crystal; symmetry; system; expt.; functional; remark; result
Ta2NbC3; I4/mmm; (001) surface, 13.5 Å film; -; GGA-PBE; -; density of states within about 0.2 eV of the Fermi level 0.306 states/eV per atom
AlGa₂Sb₃ (100) surface; No. 44; 8.7 Å film; -; PBE+D3(BJ); doubtful: it includes the strain energy of another functional's geometry; surface energy 0.70 J/m²
Al₂CO (11-20) surface; No. 187; 10.4 Å film; -; r²SCAN; -; theoretical band gap 2.77 eV
ordered In₀.₅Ga₀.₅S₀.₅Se₀.₅; No. 160; -; -; PBE+D3(BJ); -; formation energy -0.58 eV per atom
Si₂N₂O; No. 36; -; formation enthalpy -925 kJ/mol (sinoite, 298.15 K); GGA-PBEsol; doubtful: it includes the strain energy of another functional's geometry; formation energy -1.66 eV per atom
Ta6CN5; Amm2; (010) surface, 4.6 Å film; -; GGA-PBE; -; work function 4.43 eV
ordered Hf₀.₇₅Ti₀.₂₅O₂; No. 21; -; -; GGA-PBEsol; -; volume 13.2 Å³ per atom
ordered In₀.₅Ga₀.₅P (100) surface; No. 31; 6.0 Å film; -; GGA-PBEsol; -; ionization potential 5.36 eV